Within TASK, missing O atom near the interface of amorphous HfO2 with amorphous InGa3Zn2O8 (2.6 Å deep in the a-InGa3Zn2O8 layer measured from interface 2, bonded to 1 Ga, 1 In and 1 Zn) (remark: one site in one model; shallow levels aren't counted; a lower structure may be missing) is found to have a preferred charge state for a Fermi level at the valence band top of amorphous InGa3Zn2O8 of 2 e and a stable defect charge for the Fermi level at the bottom of the conduction band of amorphous InGa3Zn2O8 of 0.00 e. Within PBEsol, a random distribution of Lu on the Al sublattice of Al2Lu (Fd-3m) (concentration 9% on the aluminum sublattice, 5.9 per 100 sites overall) is found to have a typical spacing from one lutetium atom to the closest other lutetium atom of 3.28 Å, a typical nearest-neighbor distance from Lu to Al of 3.16 Å and a typical spacing from one aluminum atom to the closest other aluminum atom of 2.70 Å. Within r2SCAN, an O atom (bonded to 1 In and 3 Zn; 2.94 Å from the defect) at an O vacancy holding one H (charge +1; as H on metal; the missing O was bonded to 2 In and 2 Zn; nearest metals Zn at 1.8 Å, Zn at 2.3 Å, In at 2.5 Å, In at 2.6 Å and Zn at 2.8 Å) in amorphous oxide of In and Zn in the atomic ratio 1:3 (remark: not checked against measurements; a learned potential made the glass; without the cell's charged background, about 0.2 eV higher per unit of positive charge; with the core hole its sign may differ) is found to have an initial-state O 1s core-level shift (CLS) from the mean O binding energy in the defect-free film of -0.17 eV and a change in the atom's initial-state O 1s binding energy on introducing the defect of -0.08 eV. Within scalar-relativistic ωB97M-V, an isolated pair of neutral Sr and Re atoms (lowest electronic state found, relative to the separate atoms) (remark: not checked against measurements) is found to have an E_int at R = 0.35 Å of 9645.7 eV, an E_int at R = 0.4 Å of 6628.2 eV, an E_int at R = 0.45 Å of 4667.3 eV, an E_int at R = 0.5 Å of 3312.3 eV, an E_int at R = 0.6 Å of 1742.1 eV and an E_int at R = 0.7 Å of 994.6 eV. Within optB88-vdW//rev-vdW-DF2, *Ti(NH3)F → *Ti(NH2)F + *H on the N/Ti-terminated TiN(100) facet (remark: this method puts whole depositions too far uphill) is found to have a reaction energy E_rxn, non-interacting separate adsorbates of -0.93 eV. Bis(cyclopentadienyl)dimethylhafnium adsorbed on a full inhibitor layer of bis(dimethylamino)dimethylsilane (bound by SiMe2(NMe2)2 + H* → SiC4H12N* + C2H7N; 1.7 per nm²) on amorphous HfO2 surface with an OH density of 6.7 nm⁻² (10 Pa gas pressure, 1.19 nm² cell) was studied in transition-state theory on ωB97M-V//r2SCAN+rVV10 (remark: not checked against measurements; one patch of a glass that a learned potential made; with estimated vibrations), where its log10 of the equilibrium fractional coverage of the molecular (non-dissociated) precursor state at 250 °C, ignoring its reactions equals -7.5. the reaction IrCp(CO)2* + O* → Ir(CO)2* + cyclo[CH(O)CHCHCHCH]* on Ir(211) was studied in optB88-vdW//rev-vdW-DF2 (remark: this method puts whole depositions too far uphill; a pose with a barely broken bond is lower), where its reaction energy E_rxn, non-interacting separate adsorbates equals 0.08 eV. A Hf dopant on a C site in 3C-carborundum (uncharged, Hf shifted off its lattice site, akin to an interstitial next to a vacancy, 1E20 defects per cm³) was studied in r2SCAN + T-matrix and Boltzmann transport (remark: this method missed its lab check; may not be converged in the phonon mesh), where its phonon thermal conductivity at 200 K equals 148 W m-1 K-1, its phonon thermal conductivity at 400 K equals 108 W m-1 K-1 and its phonon thermal conductivity at 600 K equals 86.1 W m-1 K-1. Within PBEsol, H at the Σ5 (210)[001] symmetric tilt grain boundary in bcc Mo (1.13 solute atoms per nm²) (remark: the same calculation in r2SCAN missed its lab check) is found to have a segregation energy at the most favorable segregation site, referenced to the lowest-energy bulk Mo site (negative means segregation is favorable) of -0.93 eV. Within r2SCAN, a Ga atom (bonded to 5 O; 3.42 Å from the defect) at an O vacancy (charge +2; the missing O was bonded to 3 In and 1 Zn; nearest metals In at 2.2 Å, In at 2.3 Å, In at 2.6 Å, Zn at 2.7 Å and Ga at 3.1 Å) in amorphous InGaZnO4 generated with a cooling rate of 3 K/ps (remark: not checked against measurements; a learned potential made the glass; without the cell's charged background, about 0.2 eV higher per unit of positive charge; with the core hole its sign may differ) is found to have an initial-state Ga 1s core-level shift (CLS) from the mean Ga binding energy in the defect-free film of 0.26 eV and a change in the atom's initial-state Ga 1s binding energy on introducing the defect of 0.27 eV. one silver atom on an unsupported, defect-free monolayer of GaS (as adsorbed) was studied in r2SCAN+rVV10 (remark: this method missed its lab check), where its vertical distance from the sheet midplane equals 4.24 Å. Within transition-state theory on r2SCAN+rVV10, the reaction Si-H + HCl → Si-Cl + H2 of one molecule with one Si-H bond in non-crystalline SiCN hydrogenated to 39 at.% H (cell formula Si36N22C28H54) (at one 1.49 Å Si–H bond selected for a low transition-state energy, attacked Si coordinated by 1 H, 1 N and 2 C, leaving H by 1 Si) (remark: not checked against measurements; the glass is a bond-switching model; may be several orders of magnitude too high; no tunnelling or back reaction) is found to have a log₁₀ k (k in s⁻¹, from the reactant complex, 25 °C) of -5.8 and a log10 of the reaction rate per bond in s⁻¹ at 25 °C, in equilibrium with the gas at 1 bar of -6.4. Within scalar-relativistic r2SCAN, the V–Sr pair (neutral atoms, isolated) (lowest electronic state found, unrestricted calculation) is found to have a ⟨S²⟩ at 0.6 Å of 0.76, a ⟨S²⟩ at 0.7 Å of 0.76, a ⟨S²⟩ at 0.8 Å of 0.76, a ⟨S²⟩ at 0.9 Å of 0.76, a ⟨S²⟩ at 1 Å of 3.76 and a ⟨S²⟩ at 1.1 Å of 3.76. An O interstitial defect in GaAl7N8 (Cm) (ordered alloy, chemical potentials referenced to the elemental phases) was studied in rev-vdW-DF2 with HSE06 band edges (remark: a lower state may be missing; not checked against measurements), where its formation energy (EF = Eg/2) equals 1.28 eV and its ground-state defect charge for EF − EV = Eg/2 equals 0.00 e. Within transition-state theory on rev-vdW-DF2//r2SCAN+rVV10, the reaction [C7H17NO2Si]H* + MoO2Cl2 → [C7H17NO2Si]MoO2Cl* + HCl at a full inhibitor layer of (3-aminopropyl)triethoxysilane (bound by APTES + H* → SiC7H18NO2* + C2H6O; 1.4 per nm²) on amorphous SiO2 surface with an OH density of 4.1 nm⁻² (10 Pa gas pressure, 1.45 nm² cell) (remark: not checked against measurements; one patch of a glass that a learned potential made; the slab has a lower form; with estimated vibrations) is found to have a lg(k/s⁻¹) for the reaction starting from the adsorbed state, 400 °C of 5.2. An O atom (bonded to 4 In; 2.96 Å from the defect) at interstitial H (charge -1; as H on metal; nearest metals In at 2.1 Å, In at 2.2 Å, In at 2.2 Å, In at 2.9 Å and Zn at 2.9 Å) in amorphous mixed oxide of indium, gallium and zinc in the atomic proportions 5:1:6 was studied in r2SCAN (remark: not checked against measurements; a learned potential made the glass; usually not the lowest form at this charge; without the cell's charged background, about 0.2 eV higher per unit of positive charge; with the core hole its sign may differ), where its initial-state O 1s core-level shift (CLS) from the mean O binding energy in the defect-free film equals -0.02 eV and its change in the atom's initial-state O 1s binding energy on introducing the defect equals 0.01 eV. Within r2SCAN+rVV10, fluorinated bixbyite In2O3(111) at 3.4 bridging F per square nanometre, following replacement of 3.4 O per square nanometre by 2 F apiece (surface area of 1.78 nm² per cell) (remark: a rebuilt layer, which a real surface needn't reach) is found to have a shift of the vacuum level from the unmodified surface, relative to the potential deep in the slab of 0.30 eV. Mg on Si's site in β-Si3N4 (P63/m) (net spin 2 μB at charge 0 and 1 μB at charge -1) was studied in r2SCAN (remark: depends on the cell's size; such values missed their lab check), where its free-to-bound emission linewidth at 0 K (electron capture in charge state 0) equals 0.42 eV. the transition state of the gas-phase silylation Si(CH3)3(N(CH3)2) + SiH4 → CH3Si(CH3)2SiH3 + HN(CH3)2 (singlet path) was studied in ωB97X-D3(BJ), where its Si-N distance (breaking bond) equals 1.93 Å, its Mayer bond order of the scissile silicon–nitrogen bond equals 0.68, its H-Si distance (breaking bond) equals 2.36 Å, its Mayer bond order of the scissile hydrogen–silicon bond equals 0.18, its length of the forming Si–Si bond equals 2.98 Å and its Mayer bond order of the forming Si-Si bond equals 0.45. the reaction HF + Zn(OH)(OIn(OH)2(H2O))(H2O)2 → In(OH)3(H2O) + ZnF(OH)(H2O)2 in water (in pure water, 1 M undissociated molecules, continuum solvation only) was studied in ωB97M-V/SMD//B3LYP-D4 (remark: checked against only a few measurements; the continuum hydrates HF too weakly), where its ΔG_rxn at 25 °C equals 4.4 kJ mol⁻¹ and its electronic energy change of the reaction equals 38.9 kJ mol⁻¹. missing O atom near the interface of amorphous HfO2 with amorphous InGaZn4O7 (4.3 Å from interface 2 in a-HfO2, coordinated by 4 Hf) was studied in r2SCAN (remark: one site in one model; shallow levels aren't counted; a lower structure may be missing), where its stable charge q between the valence and conduction band edges of a-InGaZn4O7 equals 2 e. A Zn atom (bonded to 4 O; 2.63 Å from the defect) at interstitial H (charge +1; as a hydroxyl; nearest metals Zn at 2.6 Å, In at 2.7 Å, Zn at 2.8 Å, In at 2.9 Å and In at 3.2 Å) in amorphous oxide of In and Zn in the atomic ratio 5:1 was studied in r2SCAN (remark: such values missed their lab check; a learned potential made the glass), where its ⁶⁷Zn C_Q equals -16.1 MHz and its EFG tensor asymmetry equals 0.58. the gas-phase reaction SiH2Me2 → SiHMe + CH4 was studied in ωB97M-V//PBE0-D3(BJ) (remark: this method missed its lab check), where its ΔH‡_298K for a single step equals 310.6 kJ mol⁻¹, its Gibbs free energy of activation at 298 K and 1 bar (one step) equals 306 kJ mol⁻¹, its Gibbs free energy of activation at 500 K and 1 bar (one step) equals 303 kJ mol⁻¹ and its Gibbs free energy of activation at 700 K and 1 bar (one step) equals 300 kJ mol⁻¹. Within r2SCAN-D4//ωB97X-D3(BJ), the gas-phase abstraction pathway from ZrF4 + H to ZrF3 + HF (remark: the same calculation in ωB97M-V missed its lab check on transition metals' reaction enthalpies) is found to have a heat of reaction ΔH at 298 K of 96.1 kJ mol⁻¹.